Computed values

LDA gives orthorhombic Ru5Cu3 (Amm2, #38) (remark: doubtful: it includes the strain energy of another functional's geometry) a formation energy of 0.31 eV/atom. TM predicts that rhombohedral SrAgZnGa (R3m, #160) has a N(E) within ~0.2 eV of E_F of 0.503 states/eV per atom and an average band velocity magnitude at E_F of 5.669 10⁵ m/s.